First-principles data

Crystal	Space group	Theory	Result
monoclinic Al1 B1 Mn1	C2/m	PBEsol+DMFT at 600 K with a fixed double counting, paramagnetic	PM-state E<sub>gap</sub> (DMFT) 0.0 eV; DMFT mass enhancement 1/Z 1.40; γ per formula unit (DMFT) 3.7 mJ/(mol K²); largest equal-time local moment along one axis in DMFT 1.89 Bohr magnetons; largest PM-state long-lived site magnetic moment along one axis calculated with DMFT 0.20 Bohr magnetons
monoclinic Be1 Li1 N1	P2<sub>1</sub>/c	derived from r2SCAN and from AFQMC on cohesion (with the RPA's size correction)	AFQMC cohesive energy density 0.5149 eV/Å³
Cd5Te4Se	R3m	r2SCAN+rVV10	shear modulus μ 14 GPa; Young's modulus 37 GPa
cubic B1 Rh6 Zr2	Fm-3m	DFT (r2SCAN)	shear modulus μ 110 GPa; Young's modulus 285 GPa